Calculated properties

Compound & Space group & Case & Functional & Result \\
\hline
La₂GeSi & Amm2 & - & r2SCAN & room-temperature resistivity 64.7 μΩ·cm \\
Ge₅C & P2₁ & - & MS2 & calculated E_g 0.00 eV \\
Al₃GaSb₂Bi₂ & Fmm2 & -1% uniaxial strain parallel to [010] & PBEsol+D3(BJ) & calculated E_g 0.29 eV \\
AlScN₂ & R3m & +3% uniaxial strain parallel to [0001] & GLLB-SC & calculated E_g 5.35 eV \\